Simulation summary

With DFT-r2SCAN, we obtain for Zn substituting for In (Zn_In) in c-In2O3 (defect charge -1, at the In position coordinated by 6 oxygen atoms at 2.18 Å) (remark: such values missed their lab check, which had only other elements) an In 3d ΔBE (initial state, defective minus perfect crystal, 6-atom average at 3.3 Å from the defect center) of -0.43 eV and an In 3d ΔBE (initial state, defective minus perfect crystal, 3-atom average at 3.8 Å from the defect center) of -0.33 eV.